Computed values

Calculations on an O atom (bonded to 3 Ga; 2.63 Å from the defect) at interstitial H (charge -1; as H on metal; nearest metals Zn at 1.6 Å, Ga at 1.8 Å, Ga at 2.4 Å, Ga at 2.8 Å and Ga at 2.9 Å) in amorphous phase of In-Ga-Zn-O with 1:4:1 cation stoichiometry with DFT-r2SCAN (remark: such values missed their lab check; a learned potential made the glass; usually not the lowest form at this charge; includes a lasting rearrangement of the glass) yield a ¹⁷O quadrupole coupling C_Q (eQV_zz/h) of 6.42 MHz and a quadrupole asymmetry parameter η of 0.43. Calculations on an O atom (bonded to 1 In and 3 Zn at 1.97 to 2.29 Å) in a-InZnO (In:Zn = 5:1) (pristine, quenched model 6) with LAK on r2SCAN geometries (remark: such values missed their lab check; a learned potential made the glass) yield a ¹⁷O quadrupole coupling C_Q (eQV_zz/h) of -0.99 MHz. With r2SCAN+rVV10, we obtain for the reaction Si-N + CH3OH → Si-OCH3 + H-N of one molecule with one Si-N bond in amorphous SiOCN with 11% H (modelled as Si40O40N18C10H14) (at one 1.74 Å bond picked as typical, with the attacked Si bonded to 2 O and 2 N, and the leaving N to 3 Si at angles of 107° and 124° to the bond, with the molecule beside it, before it reacts) (remark: the glass is a bond-switching model) a net Bader charge of the silicon atom under attack of 3.17 e, a leaving N Bader charge of -2.32 e, an AIM charge on the oxygen atom from the reactant molecule of -1.19 e and an AIM charge on the hydrogen atom being transferred of 0.63 e. With r2SCAN+rVV10//rev-vdW-DF2, we obtain for the reaction Ru(Me-amd)2(CO)2* → Ru(Me-amd)(CO)2* + Me-amd* on Al-terminated RuAl(100) precovered with 1.9 CH3CH(CH2)CH3 per nm² (1.61 nm² cell, Me-amd: N,N'-dimethylacetamidinate) (remark: the same calculation in rev-vdW-DF2 missed its lab check on clean surfaces' barriers; the barrier may be far too high, as the path may not begin at the reactant's lowest pose; DFT didn't follow the whole path) an ETS − EIS, with the adsorbed reactant as initial state of 0.90 eV and a transition-state energy referenced to the vapor-phase reactant of -1.71 eV. With DFT-HSE06, we obtain for a Ru dopant on a Ti site in rutile titanium dioxide in P42/mnm (charge +1, spin 3/2, about D2h symmetry, nucleus: Ti with 6 O at 1.93 to 2.02 Å, 3.59 Å from the atom with the most spin, mean of 4 alike) (remark: not checked against measurements) a ⁴⁷Ti quadrupolar coupling constant of -20.8 MHz and a η of 0.70. With TASK, we obtain for C on Si's site near the interface of nitrided SiO2 on the polar faces of 4H-SiC (0.7 Å into the 4H-SiC from interface 1, the Si face, (0001), of 4H-SiC against nitrided SiO2, at a site bonded to 3 C + 1 N) (remark: one site in one model; the same calculation in HSE06 missed its lab check) a +1/0 trap level above the valence band edge of 4H-SiC of 0.04 eV and a 0/-2 trap level above the valence band edge of 4H-SiC of 2.54 eV. Calculations on aqueous-phase silicon–nitrogen bond hydrolysis assisted by NH3 in silicon nitride modeled as the Si(NH2)2(OH)-NH2 cluster (3 extra explicit H2O, [etchant] = 1 M, direct route, no adduct) with ωB97M-V/C-PCM//B3LYP-D4 (remark: this method missed its lab check; the change with temperature is unreliable; ωB97M-V's Si-N barriers are far below those from measured etch rates) yield a lg(k/s⁻¹) per bond from Eyring theory at 80 °C and c(etchant) = 1 mol/L of 0.7. Calculations on an Au dopant on a Nb site in NbSi2 (niobium disilicide) in P6222 with PBEsol on r2SCAN geometries (remark: not checked against measurements) yield a defect formation energy of dissolved Au, chemical potentials fixed by bulk Au and bulk Nb of 3.36 eV.